Calculated properties

amorphous SiO2 with an areal OH density of 4.1 groups/nm², reaction O-H* + O-V(NMe2)3* → (O)2V(NMe2)2* + HNMe2 (later ligand exchange; following O-H* + V(NMe2)4 → O-V(NMe2)3* + HNMe2; the grafted V is bonded to one O of the surface), surface supercell of 1.45 nm² by rev-vdW-DF2//r2SCAN+rVV10 (remark: r2SCAN+rVV10 missed its lab check on barriers; a higher saddle may lie on the way; one patch of a glass that a learned potential made) → forward reaction barrier, Ea,fwd 0.52 eV, energy barrier of the reverse surface reaction, from adsorbed products 0.48 eV, energetic span δE, max(Ej − Ei) with state j after state i, desorption included 0.67 eV